First-principles data

- gaseous SiHFI, name: fluoroiodosilyl radical: binary-encounter-Bethe (BEB) theory on G0W0 levels//ωB97X-D3(BJ) (remark: not checked against measurements) k$_{ion}$ (Maxwellian electrons, k$_{BT}$ = 2 eV) 4.1e-16 m³/s, k$_{ion}$ (Maxwellian electrons, k$_{BT}$ = 3 eV) 3e-15 m³/s, k$_{ion}$ (Maxwellian electrons, k$_{BT}$ = 5 eV) 1.7e-14 m³/s, k$_{ion}$ (Maxwellian electrons, k$_{BT}$ = 10 eV) 7.9e-14 m³/s
- hexagonal GaN, $\mathrm{Zn_{Ga}}$–$\mathrm{As_{N}}$ complex, charge 0, spin 1/2, about Cs symmetry, nucleus: N with 3 Ga at 1.92 to 1.93 Å and 1 Zn at 1.96 Å, 3.25 Å from the atom with the most spin, mean of 2 alike: r²SCAN on HSE06 geometries (remark: in a test radical the isotropic part was over 25% off the all-electron value) isotropic ¹⁴N hfcc 8.99 MHz, ¹⁴N anisotropic hyperfine constant b (A∥ = a + 2b) 4.04 MHz